First-principles data

DFT (r2SCAN) run on BeMnF6 in C2 finished: largest atomic moment = 2.31 μB, magnetisation = 0.00 T, lead of parallel spins over the best other order = -1 meV per magnetic atom
r²SCAN+U run on Li3FeO4 in P2/c, monoclinic finished: largest atomic moment = 2.56 μB, magnetisation = 0.00 T, lead of parallel spins over the best other order = -22 meV per magnetic atom